- O vacancy with added NH near the interface of amorphous Al2O3 on bixbyite In2O3(001), distance from interface 1 into the amorphous Al2O3: 0.1 Å: HSE06 (remark: one site in one model; this method missed its lab check) ε(+2/+1) above EV of bixbyite In2O3 0.43 eV, ε(+1/0) above EV of bixbyite In2O3 1.19 eV